Computed values

211 MAX phase AlCV₂ was studied in PBEsol, where its density of states within about 0.2 eV of the Fermi level equals 0.550 states/eV per atom. infinite-layer SrCuO2 (P4/mmm) was studied in r2SCAN+D3(BJ), where its density of states within about 0.2 eV of the Fermi level equals 0.173 states/eV per atom and its mean Fermi velocity equals 6.948 10⁵ m/s. Within PBEsol, Ga2Al2PN3 (P3m1) is found to have a density of states within about 0.2 eV of the Fermi level of 0.071 states/eV per atom, a shear modulus (Hill average) of 69.30 GPa, a Young's modulus (Hill average) of 179.6 GPa, an elastic constant C11 of 239.4 GPa, an elastic constant C12 of 100.2 GPa and an elastic constant C13 of 86.51 GPa. Within optB86b-vdW, cubic Lu₄NO₃ (Pm3̄m, #221) (cell parameters taken from Sc₄NO₃) is found to have a density of states within about 0.2 eV of the Fermi level of 0.219 states/eV per atom. Within LDA, HfNb2S6 (P-31m) is found to have a density of states within about 0.2 eV of the Fermi level of 0.544 states/eV per atom. Within HSEsol, orthorhombic GeMo₂Sn₃ (Fmm2, #42) is found to have a density of states within about 0.2 eV of the Fermi level of 0.243 states/eV per atom. Within BEEF-vdW, rhombohedral GeInTe₂ (R3̄m, #166) is found to have a density of states within about 0.2 eV of the Fermi level of 0.477 states/eV per atom and a mean Fermi velocity of 6.584 10⁵ m/s. Within r2SCAN+SOC, Pt5Au (Cmmm) is found to have a density of states within about 0.2 eV of the Fermi level of 1.200 states/eV per atom.